At the GGA-PBEsol level, SrAg₂Te₂ [C2/c, #15] (remark: doubtful) shows a mean electronic relative permittivity of 8.881 and a long-wavelength refractive index (mean over directions) of 2.980. At the r²SCAN level, Cs₂PoI₆ [Fm-3m, #225] ((110)-plane biaxial strain: +1.5%) shows a mean electronic relative permittivity of 4.355 and a long-wavelength refractive index (mean over directions) of 2.087. At the GGA-PBEsol level, ZnSiPAs [Cc] (remark: doubtful) shows a mean electronic relative permittivity of 11.85 and a long-wavelength refractive index (mean over directions) of 3.442. According to AK13, Al₂LiAgO₄ [P-6m2, #187] has a mean electronic relative permittivity of 3.667, a long-wavelength refractive index (mean over directions) of 1.915 and a birefringence (extraordinary less ordinary index) of -0.176. According to GGA-PBEsol, BaSiTe3 [C2/m] (remark: doubtful) has a mean electronic relative permittivity of 10.02 and a long-wavelength refractive index (mean over directions) of 3.165. According to GGA-PBEsol, Rb₂Ag₂HfO₄ [C222, #21] (remark: doubtful) has a mean electronic relative permittivity of 3.598 and a long-wavelength refractive index (mean over directions) of 1.897. According to GGA-PBEsol, Cu₂CdSiS₂Se₂ [Fmm2, #42] (remark: doubtful) has a mean electronic relative permittivity of 9.028 and a long-wavelength refractive index (mean over directions) of 3.005. At the GGA-PBEsol level, Na3CaYTe4 [P-43m] shows a mean electronic relative permittivity of 4.956, a long-wavelength refractive index (mean over directions) of 2.226, a birefringence (extraordinary less ordinary index) of 0.000 and a lowest optical phonon at the zone centre (negative if imaginary) of 12.90 cm⁻¹.